| Formula | System | Theory | Remark | Result |
|---|---|---|---|---|
| Al2O3 on the cation-terminated In0.5Ga0.5As(001) surface | As atom (bonded to 1 Si at 2.52 Å, 1 Ga at 2.59 Å and 2 In at 2.63 to 2.67 Å; bonded to the added Si; 1.9 Å into the In0.5Ga0.5As from the interface) at a Ga dangling bond (backed by two As and one O) with Si in place of the Ga (charge +1; spin moment 1 μB; 0.5 Å into the In0.5Ga0.5As from the interface) in a stack | HSE06 ΔSCF | atoms' shifts narrowly missed their lab check; one small model of the interface; the alloy is an ordered stand-in; the mean of any spin-split line; the defect has rebonded away from its first site | As 3d chemical shift relative to the same atom in the absence of the defect 0.51 eV |
| bimolecular gas-phase insertion step SiF2 + RuOF4 → RuO(SiF3)F3 | - | r2SCAN-D4//ωB97X-D3(BJ) (ωB97X-V for some structures) | the same calculation in ωB97M-V missed its lab check on activation energies | activation enthalpy at 298 K relative to the separated reactants on the singlet surface -15.2 kJ mol⁻¹ |
| initially clean GaAs(110) after adsorption of 17.7 H atoms per nm² | removal of one surface atom as GaH3(g), 1.35 nm² cell | RPBE//r2SCAN+rVV10 | not checked against measurements; a rebuilt layer, which a real surface needn't reach; an upper bound | lowest-energy removal cost among the sites examined, any ligands taken off the surface 1.54 eV |
| clean m-ZrO2(-111) | ligand transfer O* + SOCl2 → O-SOCl* + Cl*, which hands Cl to a top Zr atom (originally bonded to 6 O), 1.33 nm² cell | r2SCAN+rVV10 | the ligand ends on another atom | Cl-Zr separation in the product between the intended bonding partners 3.14 angstrom |
| bare (0001) surface of α-Al2O3 | surface Al atom (bonded to 3 O, and to C of the adsorbate; 0.3 Å above the adsorbate-free surface's top heavy atom) beside intact adsorbed BMe3, coverage 0.73 per nm² | HSE06 ΔSCF on r2SCAN+rVV10 geometries | its lab check passed, but had no case like this | ΔBE(Al 2p3/2) vs. the substrate peak 0.41 eV |
| HCOOH* decomposition to COOH* and H* on the (0001) face of ruthenium carrying 2.5 acetylacetonate groups per square nanometer | 1.59 nm² cell, acac: acetylacetonate | harmonic transition-state theory on rev-vdW-DF2 | this method missed its lab check on clean surfaces' barriers; the saddle is mainly another motion than the bond's breaking | log10 of the forward rate constant in s⁻¹ at 200 °C 11.5; log10 of the forward rate constant in s⁻¹ at 300 °C 11.8; log10 of the forward rate constant in s⁻¹ at 400 °C 12.0; log10 of the site-normalized backward rate constant in s⁻¹ at unit coverages, 300 °C 3.5 |
| bare cubic TaN(100), distorted | surface Ta atom (bonded to 5 N, and to O of the adsorbate; 0.6 Å below the adsorbate-free surface's top heavy atom; one of 2 alike) beside intact adsorbed CF3COOH, coverage 0.65 per nm² | RPBE ΔSCF on r2SCAN+rVV10 geometries | its lab check passed, but had no case like this; the thin slab distorts; the surface is metastable, as it has a lower form; the slab is probably too thin, so it may be 0.4 eV off; its calibration, in a metal, may not carry over | BE(Ta 4f7/2) relative to the Fermi edge with single-line experimental calibration 23.97 eV |
| perovskite BaZrO3 with 1 Al for Zr and 1 interstitial H in 8 formula units | lowest arrangement found, stress-free, space group P1, pseudocubic axes a ≤ b ≤ c, single domain at 0 K and fixed strain | DFT (PBEsol) | the same calculation in r2SCAN+rVV10 missed its lab check; a very soft mode makes the permittivity uncertain along one axis; functionals disagree on whether it's polar; the cell is polar, so this may be a frozen ferroelectric's response | average static permittivity ⟨εs⟩ 48.5; static k-value in the a direction 45.7; static dielectric constant along b 47.2; static permittivity parallel to the c axis 52.6 |